compound  system  method  remark  result
single gas-phase pair of neutral F and Ir atoms  CM-frame energies, classical scattering off the repulsive wall of the lowest electronic state found  scalar-relativistic PBE0  not checked against measurements  momentum-transfer cross section (at 100 eV) 3.01 Å²; momentum-transfer cross section (at 300 eV) 1.87 Å²; momentum-transfer cross section (at 1000 eV) 1.00 Å²; momentum-transfer cross section (at 3000 eV) 0.496 Å²
single gas-phase pair of neutral Cd and Ba atoms  CM-frame energies, classical scattering off the repulsive wall of the lowest electronic state found  scalar-relativistic LDA  not checked against measurements  momentum-transfer cross section (at 100 eV) 5.61 Å²; momentum-transfer cross section (at 300 eV) 3.59 Å²; momentum-transfer cross section (at 1000 eV) 2.06 Å²; momentum-transfer cross section (at 3000 eV) 1.11 Å²
isolated system of two neutral vanadium atoms  CM-frame energies, classical scattering off the repulsive wall of the lowest electronic state found  scalar-relativistic MP2  not checked against measurements; far from CCSD(T), as second order isn't enough  momentum-transfer cross section (at 100 eV) 2.76 Å²; momentum-transfer cross section (at 300 eV) 1.77 Å²; momentum-transfer cross section (at 1000 eV) 0.980 Å²; momentum-transfer cross section (at 3000 eV) 0.479 Å²
an isolated pair of neutral N and Tc atoms  lowest electronic state found, classical scattering by the repulsive part of the potential, by centre-of-mass energy  scalar-relativistic PBE0  not checked against measurements  momentum-transfer cross section (at 100 eV) 2.38 Å²; momentum-transfer cross section (at 300 eV) 1.50 Å²; momentum-transfer cross section (at 1000 eV) 0.744 Å²; momentum-transfer cross section (at 3000 eV) 0.332 Å²
single gas-phase pair of neutral Os and Pt atoms  CM-frame energies, classical scattering off the repulsive wall of the lowest electronic state found  scalar-relativistic LDA  not checked against measurements  momentum-transfer cross section (at 100 eV) 5.24 Å²; momentum-transfer cross section (at 300 eV) 3.64 Å²; momentum-transfer cross section (at 1000 eV) 2.23 Å²; momentum-transfer cross section (at 3000 eV) 1.31 Å²
single gas-phase pair of neutral Si and Sr atoms  CM-frame energies, classical scattering off the repulsive wall of the lowest electronic state found  scalar-relativistic MP2  not checked against measurements  momentum-transfer cross section (at 100 eV) 3.99 Å²; momentum-transfer cross section (at 300 eV) 2.26 Å²; momentum-transfer cross section (at 1000 eV) 1.07 Å²; momentum-transfer cross section (at 3000 eV) 0.498 Å²
an isolated pair of neutral Zr and Hg atoms  lowest electronic state found, classical scattering by the repulsive part of the potential, by centre-of-mass energy  scalar-relativistic LDA  not checked against measurements  momentum-transfer cross section (at 100 eV) 5.37 Å²; momentum-transfer cross section (at 300 eV) 3.47 Å²; momentum-transfer cross section (at 1000 eV) 2.02 Å²; momentum-transfer cross section (at 3000 eV) 1.12 Å²
single gas-phase pair of neutral H and La atoms  CM-frame energies, classical scattering off the repulsive wall of the lowest electronic state found  scalar-relativistic CCSD(T)  not checked against measurements; less sure, as one determinant describes the pair poorly  momentum-transfer cross section (at 3000 eV) 0.0738 Å²
an isolated pair of neutral S and K atoms  lowest electronic state found, classical scattering by the repulsive part of the potential, by centre-of-mass energy  scalar-relativistic LDA  not checked against measurements  momentum-transfer cross section (at 100 eV) 3.34 Å²; momentum-transfer cross section (at 300 eV) 1.94 Å²; momentum-transfer cross section (at 1000 eV) 0.843 Å²; momentum-transfer cross section (at 3000 eV) 0.365 Å²
single gas-phase pair of neutral Fe and Zr atoms  CM-frame energies, classical scattering off the repulsive wall of the lowest electronic state found  scalar-relativistic PBE0  not checked against measurements  momentum-transfer cross section (at 100 eV) 3.50 Å²; momentum-transfer cross section (at 300 eV) 2.31 Å²; momentum-transfer cross section (at 1000 eV) 1.34 Å²; momentum-transfer cross section (at 3000 eV) 0.697 Å²
single gas-phase pair of neutral B and Ni atoms  CM-frame energies, classical scattering off the repulsive wall of the lowest electronic state found  scalar-relativistic MP2  not checked against measurements; far from CCSD(T), as second order isn't enough  momentum-transfer cross section (at 100 eV) 1.71 Å²; momentum-transfer cross section (at 300 eV) 0.995 Å²; momentum-transfer cross section (at 1000 eV) 0.445 Å²; momentum-transfer cross section (at 3000 eV) 0.180 Å²
an isolated pair of neutral O atoms  lowest electronic state found, classical scattering by the repulsive part of the potential, by centre-of-mass energy  scalar-relativistic PBE0  not checked against measurements; the basis may hold a barely bound electron too tightly  momentum-transfer cross section (at 100 eV) 1.21 Å²; momentum-transfer cross section (at 300 eV) 0.695 Å²; momentum-transfer cross section (at 1000 eV) 0.294 Å²; momentum-transfer cross section (at 3000 eV) 0.101 Å²
isolated system of two neutral cesium atoms  CM-frame energies, classical scattering off the repulsive wall of the lowest electronic state found  scalar-relativistic PBE0  not checked against measurements  momentum-transfer cross section (at 100 eV) 7.19 Å²; momentum-transfer cross section (at 300 eV) 4.23 Å²; momentum-transfer cross section (at 1000 eV) 2.22 Å²; momentum-transfer cross section (at 3000 eV) 1.16 Å²
single gas-phase pair of neutral Al and Mo atoms  CM-frame energies, classical scattering off the repulsive wall of the lowest electronic state found  scalar-relativistic r2SCAN  not checked against measurements  momentum-transfer cross section (at 100 eV) 3.74 Å²; momentum-transfer cross section (at 300 eV) 2.19 Å²; momentum-transfer cross section (at 1000 eV) 1.05 Å²; momentum-transfer cross section (at 3000 eV) 0.501 Å²
single gas-phase pair of neutral B and V atoms  CM-frame energies, classical scattering off the repulsive wall of the lowest electronic state found  scalar-relativistic PBE0  not checked against measurements  momentum-transfer cross section (at 100 eV) 1.80 Å²; momentum-transfer cross section (at 300 eV) 1.01 Å²; momentum-transfer cross section (at 1000 eV) 0.422 Å²; momentum-transfer cross section (at 3000 eV) 0.166 Å²
single gas-phase pair of neutral Ba and Bi atoms  CM-frame energies, classical scattering off the repulsive wall of the lowest electronic state found  scalar-relativistic CCSD(T)  not checked against measurements  momentum-transfer cross section (at 100 eV) 6.81 Å²; momentum-transfer cross section (at 300 eV) 4.27 Å²; momentum-transfer cross section (at 1000 eV) 2.43 Å²; momentum-transfer cross section (at 3000 eV) 1.34 Å²
single gas-phase pair of neutral Ne and Ir atoms  CM-frame energies, classical scattering off the repulsive wall of the lowest electronic state found  scalar-relativistic Hartree-Fock  not checked against measurements  momentum-transfer cross section (at 100 eV) 3.43 Å²; momentum-transfer cross section (at 300 eV) 2.05 Å²; momentum-transfer cross section (at 1000 eV) 1.07 Å²; momentum-transfer cross section (at 3000 eV) 0.532 Å²
single gas-phase pair of neutral Sc and Ta atoms  CM-frame energies, classical scattering off the repulsive wall of the lowest electronic state found  scalar-relativistic ωB97M-V  not checked against measurements  momentum-transfer cross section (at 100 eV) 4.12 Å²; momentum-transfer cross section (at 300 eV) 2.61 Å²; momentum-transfer cross section (at 1000 eV) 1.46 Å²; momentum-transfer cross section (at 3000 eV) 0.770 Å²
single gas-phase pair of neutral H and Se atoms  CM-frame energies, classical scattering off the repulsive wall of the lowest electronic state found  scalar-relativistic MP2  not checked against measurements  momentum-transfer cross section (at 100 eV) 0.907 Å²; momentum-transfer cross section (at 300 eV) 0.393 Å²; momentum-transfer cross section (at 1000 eV) 0.138 Å²; momentum-transfer cross section (at 3000 eV) 0.0438 Å²
an isolated pair of neutral Mn and Rb atoms  lowest electronic state found, classical scattering by the repulsive part of the potential, by centre-of-mass energy  scalar-relativistic LDA  not checked against measurements  momentum-transfer cross section (at 100 eV) 3.85 Å²; momentum-transfer cross section (at 300 eV) 2.39 Å²; momentum-transfer cross section (at 1000 eV) 1.30 Å²; momentum-transfer cross section (at 3000 eV) 0.649 Å²
single gas-phase pair of neutral Sr and Hg atoms  CM-frame energies, classical scattering off the repulsive wall of the lowest electronic state found  scalar-relativistic PBE0  not checked against measurements  momentum-transfer cross section (at 100 eV) 5.43 Å²; momentum-transfer cross section (at 300 eV) 3.46 Å²; momentum-transfer cross section (at 1000 eV) 1.99 Å²; momentum-transfer cross section (at 3000 eV) 1.09 Å²
single gas-phase pair of neutral B and F atoms  CM-frame energies, classical scattering off the repulsive wall of the lowest electronic state found  scalar-relativistic ωB97M-V  not checked against measurements  momentum-transfer cross section (at 100 eV) 1.14 Å²; momentum-transfer cross section (at 300 eV) 0.619 Å²; momentum-transfer cross section (at 1000 eV) 0.219 Å²; momentum-transfer cross section (at 3000 eV) 0.0709 Å²
single gas-phase pair of neutral Ge and Se atoms  CM-frame energies, classical scattering off the repulsive wall of the lowest electronic state found  scalar-relativistic PBE0  not checked against measurements  momentum-transfer cross section (at 100 eV) 3.90 Å²; momentum-transfer cross section (at 300 eV) 2.43 Å²; momentum-transfer cross section (at 1000 eV) 1.37 Å²; momentum-transfer cross section (at 3000 eV) 0.708 Å²
single gas-phase pair of neutral O and P atoms  CM-frame energies, classical scattering off the repulsive wall of the lowest electronic state found  scalar-relativistic ωB97M-V  not checked against measurements  momentum-transfer cross section (at 100 eV) 2.01 Å²; momentum-transfer cross section (at 300 eV) 1.13 Å²; momentum-transfer cross section (at 1000 eV) 0.463 Å²; momentum-transfer cross section (at 3000 eV) 0.184 Å²
single gas-phase pair of neutral V and Ba atoms  CM-frame energies, classical scattering off the repulsive wall of the lowest electronic state found  scalar-relativistic ωB97M-V  not checked against measurements  momentum-transfer cross section (at 100 eV) 4.59 Å²; momentum-transfer cross section (at 300 eV) 2.84 Å²; momentum-transfer cross section (at 1000 eV) 1.49 Å²; momentum-transfer cross section (at 3000 eV) 0.775 Å²
single gas-phase pair of neutral Sn and Hf atoms  CM-frame energies, classical scattering off the repulsive wall of the lowest electronic state found  scalar-relativistic r2SCAN  not checked against measurements  momentum-transfer cross section (at 100 eV) 5.53 Å²; momentum-transfer cross section (at 300 eV) 3.54 Å²; momentum-transfer cross section (at 1000 eV) 2.03 Å²; momentum-transfer cross section (at 3000 eV) 1.14 Å²
single gas-phase pair of neutral Ru and Tl atoms  CM-frame energies, classical scattering off the repulsive wall of the lowest electronic state found  scalar-relativistic r2SCAN  not checked against measurements  momentum-transfer cross section (at 100 eV) 5.60 Å²; momentum-transfer cross section (at 300 eV) 3.63 Å²; momentum-transfer cross section (at 1000 eV) 2.09 Å²; momentum-transfer cross section (at 3000 eV) 1.18 Å²
an isolated pair of neutral Ar and Hf atoms  lowest electronic state found, classical scattering by the repulsive part of the potential, by centre-of-mass energy  scalar-relativistic PBE0  not checked against measurements  momentum-transfer cross section (at 100 eV) 4.33 Å²; momentum-transfer cross section (at 300 eV) 2.60 Å²; momentum-transfer cross section (at 1000 eV) 1.37 Å²; momentum-transfer cross section (at 3000 eV) 0.711 Å²
single gas-phase pair of neutral Rh and Os atoms  CM-frame energies, classical scattering off the repulsive wall of the lowest electronic state found  scalar-relativistic MP2  not checked against measurements; less sure, as one determinant describes the pair poorly; far from CCSD(T), as second order isn't enough  momentum-transfer cross section (at 100 eV) 4.82 Å²
single gas-phase pair of neutral F and Y atoms  CM-frame energies, classical scattering off the repulsive wall of the lowest electronic state found  scalar-relativistic MP2  not checked against measurements  momentum-transfer cross section (at 100 eV) 2.74 Å²; momentum-transfer cross section (at 300 eV) 1.67 Å²; momentum-transfer cross section (at 1000 eV) 0.835 Å²; momentum-transfer cross section (at 3000 eV) 0.375 Å²
single gas-phase pair of neutral Ge and Sr atoms  CM-frame energies, classical scattering off the repulsive wall of the lowest electronic state found  scalar-relativistic LDA  not checked against measurements  momentum-transfer cross section (at 100 eV) 4.37 Å²; momentum-transfer cross section (at 300 eV) 2.65 Å²; momentum-transfer cross section (at 1000 eV) 1.43 Å²; momentum-transfer cross section (at 3000 eV) 0.755 Å²
single gas-phase pair of neutral P and Ag atoms  CM-frame energies, classical scattering off the repulsive wall of the lowest electronic state found  scalar-relativistic MP2  not checked against measurements  momentum-transfer cross section (at 100 eV) 3.70 Å²; momentum-transfer cross section (at 300 eV) 2.33 Å²; momentum-transfer cross section (at 1000 eV) 1.21 Å²; momentum-transfer cross section (at 3000 eV) 0.583 Å²